First-principles data

| formula | symmetry | theory | electron band mass [mₑ] |
|---|---|---|---|
| tetragonal Ba$_{2}$O$_{6}$PbZr | P4/mmm | r2SCAN | 0.29 |